Calculated properties

PBE0-D3(BJ)//ωB97X-D3(BJ) gives the gas-phase dissociative electron attachment e⁻ + MoO2(acac) → MoO2 + acac⁻ (acac: acetylacetonato) (remark: not checked against measurements) a thermochemical threshold at 0 K of 2.48 eV.
B2GP-PLYP-D3(BJ)//ωB97X-D3(BJ) predicts that the gas-phase dissociative ionization e⁻ + TiHF3 → TiHF2 + F⁺ + 2 e⁻ (remark: not checked against measurements) has a thermochemical threshold at 0 K of 23.31 eV.
CCSD(T)//ωB97X-D3(BJ) gives the SnI3⁺ + Br + 2e⁻ channel in electron ionization of gaseous SnBrI3 (remark: not checked against measurements) a thermochemical threshold at 0 K of 10.51 eV.
CCSD(T)//ωB97X-D3(BJ) predicts that the gas-phase dissociative ionization e⁻ + SiF3(NHMe) → SiF3 + NHMe⁺ (rearranged) + 2 e⁻ (remark: not checked against measurements) has a thermochemical threshold at 0 K of 10.81 eV.